{"formula": "initially clean TiN(100) surface with H added to a coverage of 22.4 × 10¹⁴ cm⁻²", "case": "recoil ejection of NH3 from the surface, single trajectory, recoil energy 1.163 eV, whole NH3 group kicked along the outward surface normal, 1 N–Ti bond to the surface, group's N atom 0.64 Å below the topmost atom, 0.71 nm² cell, 0 K", "xc": "r²SCAN molecular dynamics", "remark": "may be off, as the trajectory didn't conserve energy well", "change in NH3 height from 0 to 14.8 fs [Å]": 0.50, "change in NH3 height from 0 to 34.3 fs [Å]": 1.01, "change in NH3 height from 0 to 59.8 fs [Å]": 1.52, "change in NH3 height from 0 to 88.3 fs [Å]": 2.00, "change in NH3 height from 0 to 119.8 fs [Å]": 2.51}